{"compound": "gadolinium orthoniobate (GdNbO₄)", "space_group": "I4₁/amd, no. 141", "system": "at the lattice parameters of GdVO₄", "method": "SOGGA", "maximum local spin moment [μ_B]": 6.779}
{"compound": "MgCdVO₄", "space_group": "Cm, no. 8", "method": "r2SCAN+D3(BJ)", "maximum local spin moment [μ_B]": 0.847}
{"compound": "La₂CoNiO₆", "space_group": "R-3, no. 148", "method": "HSE06 hybrid DFT", "maximum local spin moment [μ_B]": 1.576}
{"compound": "TmAgSe₂", "space_group": "P-42₁m, no. 113", "method": "MGGAC", "maximum local spin moment [μ_B]": 1.876}